First-principles data

[DD-PBE0 on HSE06 geometries] rutile germania [P4₂/mnm], (Al_Ge–Ga_Ge) defect complex, charge -1, spin 1/2, about Cs symmetry, nucleus: O with 2 Ge at 1.86 to 1.88 Å and 1 Al at 1.88 Å, 2.6 Å from the atom with the most spin, mean of 2 alike: isotropic ¹⁷O hyperfine coupling a = -4.22 MHz, axial ¹⁷O hyperfine coupling b (A∥ = a + 2b) = -5.58 MHz, quadrupole coupling eQVzz/h of ¹⁷O = 6.25 MHz, net spin on the atom (in its Voronoi cell) = 0.029 electrons
[r²SCAN+rVV10] AlN(10-10), with one F on each top Al and one H on each top N, surface F atom (bonded to Al, and to Hf of the adsorbate; accepting an H bond from N; level with the adsorbate-free surface's top heavy atom; one of 2 alike) beside intact adsorbed Hf(NMe2)4, coverage 1.08 × 10¹⁴ cm⁻²: bond length F-Al = 1.82 Å, bond length F-Hf (to the adsorbate) = 2.29 Å, hydrogen-bond length from H to its acceptor (accepted from N) = 1.74 Å
[harmonic transition-state theory on rev-vdW-DF2] cyclo[C(CH₃)CHCCHCH]* → cyclo[C(CH₂)CHCCHCH]* + H* on the Al-terminated D0_23-ZrAl₃(110) surface (remark: this method missed its lab check on barriers): log10 of the forward rate constant in s⁻¹ (200 °C) = 1.3, log10 of the forward rate constant in s⁻¹ (300 °C) = 3.1, log10 of the forward rate constant in s⁻¹ (400 °C) = 4.5, log10 of the backward rate constant in s⁻¹ (300 °C, per site at unit coverages) = 5.3
[LAK on r²SCAN geometries] a-InGaZnO (In:Ga:Zn = 1:2:1), O atom (bonded to 2 Ga and 1 Zn; 3.15 Å from the defect) at an O vacancy (charge 0; the missing O was bonded to 1 In, 1 Ga and 1 Zn; nearest metals Ga at 1.7 Å, Zn at 1.7 Å, In at 2.9 Å, Ga at 3.1 Å and Ga at 3.2 Å) (remark: such values missed their lab check; a learned potential made the glass; includes a lasting rearrangement of the glass): quadrupole coupling C_Q of ¹⁷O = 4.99 MHz
[PBEsol ΔSCF on r²SCAN geometries] α-Al2O3 [R-3c], Ca on Al's site next to a vacancy of O, charge -1, atom: O with 3 Al at 1.79 to 1.91 Å and 1 Ca at 2.10 Å, 2.1 Å from the defect (remark: such values missed their lab check): core-level O 1s binding-energy shift (relative to the perfect crystal) = -1.07 eV
[RPBE on r²SCAN geometries] IrO2 [P42/mnm], Mo on Ir's site, rich limits set by the pure elements or spontaneous vacancies, ignoring other compounds (remark: not checked against measurements): solution energy (Ir-rich, Mo from bulk Mo) = -3.17 eV, solution energy (O-rich, Mo from bulk Mo) = -4.99 eV
[HSE06-D3(BJ)//r²SCAN+rVV10] crystalline GaF₃ [R-3c], etch reaction GaF3(s) + CH3SH(g) → GaF2(SCH3)(g) + HF(g) (remark: only r2SCAN+rVV10 has a lab check's verdict): overall reaction energy per atom removed = 2.18 eV
[binary-encounter-Bethe (BEB) theory on G0W0 levels//ωB97X-D3(BJ)] gaseous Zn(allyl)Me, name: (allyl)(methyl)zinc (remark: not checked against measurements): total electron-impact ionization cross section at 10 eV = 0.298 Å², total electron-impact ionization cross section at 12 eV = 0.879 Å², total electron-impact ionization cross section at 15 eV = 2.49 Å², total electron-impact ionization cross section at 20 eV = 5.60 Å², total electron-impact ionization cross section at 30 eV = 10.1 Å², total electron-impact ionization cross section at 50 eV = 13.8 Å²